Computed values

## AgPd3S4 (P42/m)
r2SCAN results
intraband plasma frequency: 1.57 eV
rms band velocity at the Fermi level: 2.41 ×10⁵ m/s
interconnect figure of merit ρλ: 55.5 ×10⁻¹⁶ Ω m²
min. plasma freq.: 1.44 eV
ω_p,max: 1.63 eV
electrical resistivity times electron mean free path (ρ·λ) for transport along the best axis: 53.7 ×10⁻¹⁶ Ω m²

## cubic Sc2RhGa (Fm-3m)
r2SCAN results
intraband plasma frequency: 5.34 eV
rms band velocity at the Fermi level: 6.25 ×10⁵ m/s
interconnect figure of merit ρλ: 11.0 ×10⁻¹⁶ Ω m²

## orthorhombic V6MnGa5 (Cmmm)
r2SCAN results
intraband plasma frequency: 2.04 eV
rms band velocity at the Fermi level: 2.62 ×10⁵ m/s
interconnect figure of merit ρλ: 34.3 ×10⁻¹⁶ Ω m²
min. plasma freq.: 1.49 eV
ω_p,max: 2.36 eV
electrical resistivity times electron mean free path (ρ·λ) for transport along the best axis: 27.8 ×10⁻¹⁶ Ω m²

## tetragonal MoNi9Zn2 (P4/mmm)
r2SCAN results
intraband plasma frequency: 2.48 eV
rms band velocity at the Fermi level: 2.33 ×10⁵ m/s
interconnect figure of merit ρλ: 21.9 ×10⁻¹⁶ Ω m²
min. plasma freq.: 1.11 eV
ω_p,max: 2.93 eV
electrical resistivity times electron mean free path (ρ·λ) for transport along the best axis: 15.3 ×10⁻¹⁶ Ω m²

## La5Sn2As (I4/mcm)
r2SCAN results
intraband plasma frequency: 1.76 eV
rms band velocity at the Fermi level: 2.13 ×10⁵ m/s
interconnect figure of merit ρλ: 37.0 ×10⁻¹⁶ Ω m²
min. plasma freq.: 1.70 eV
ω_p,max: 1.78 eV
electrical resistivity times electron mean free path (ρ·λ) for transport along the best axis: 35.2 ×10⁻¹⁶ Ω m²

## orthorhombic LuCu2 (Imma)
r2SCAN results
intraband plasma frequency: 4.95 eV
rms band velocity at the Fermi level: 5.51 ×10⁵ m/s
interconnect figure of merit ρλ: 11.9 ×10⁻¹⁶ Ω m²
min. plasma freq.: 4.16 eV
ω_p,max: 6.06 eV
electrical resistivity times electron mean free path (ρ·λ) for transport along the best axis: 8.43 ×10⁻¹⁶ Ω m²

## tetragonal HfRh5P (P4/mmm)
r2SCAN results
intraband plasma frequency: 4.76 eV
rms band velocity at the Fermi level: 5.08 ×10⁵ m/s
interconnect figure of merit ρλ: 12.0 ×10⁻¹⁶ Ω m²
min. plasma freq.: 4.64 eV
ω_p,max: 4.98 eV
electrical resistivity times electron mean free path (ρ·λ) for transport along the best axis: 10.9 ×10⁻¹⁶ Ω m²

## tetragonal EuCu2Ge2 (I4/mmm)
r2SCAN results
intraband plasma frequency: 4.39 eV
rms band velocity at the Fermi level: 5.21 ×10⁵ m/s
interconnect figure of merit ρλ: 13.7 ×10⁻¹⁶ Ω m²
min. plasma freq.: 4.04 eV
ω_p,max: 5.02 eV
electrical resistivity times electron mean free path (ρ·λ) for transport along the best axis: 11.0 ×10⁻¹⁶ Ω m²

## rhombohedral CaNiCuZn (R3m)
r2SCAN results
intraband plasma frequency: 5.55 eV
rms band velocity at the Fermi level: 6.76 ×10⁵ m/s
interconnect figure of merit ρλ: 11.2 ×10⁻¹⁶ Ω m²
min. plasma freq.: 3.44 eV
ω_p,max: 6.35 eV
electrical resistivity times electron mean free path (ρ·λ) for transport along the best axis: 8.88 ×10⁻¹⁶ Ω m²

## Ca3ScAl8 (R3m)
r2SCAN results
intraband plasma frequency: 4.78 eV
rms band velocity at the Fermi level: 6.51 ×10⁵ m/s
interconnect figure of merit ρλ: 14.4 ×10⁻¹⁶ Ω m²
min. plasma freq.: 4.52 eV
ω_p,max: 4.91 eV
electrical resistivity times electron mean free path (ρ·λ) for transport along the best axis: 13.6 ×10⁻¹⁶ Ω m²

## rock salt gadolinium phosphide
r2SCAN results
intraband plasma frequency: 1.49 eV
rms band velocity at the Fermi level: 5.11 ×10⁵ m/s
interconnect figure of merit ρλ: 119 ×10⁻¹⁶ Ω m²
experimental value: plasma energy 1.53 eV (single crystal, 300 K, free-electron part after removing interband transitions; sample-dependent carrier density, Kramers-Kronig reflectivity analysis)

## orthorhombic Zn13Ga3 (Amm2)
r2SCAN results
intraband plasma frequency: 6.40 eV
rms band velocity at the Fermi level: 10.2 ×10⁵ m/s
interconnect figure of merit ρλ: 13.1 ×10⁻¹⁶ Ω m²
min. plasma freq.: 6.27 eV
ω_p,max: 6.64 eV
electrical resistivity times electron mean free path (ρ·λ) for transport along the best axis: 12.3 ×10⁻¹⁶ Ω m²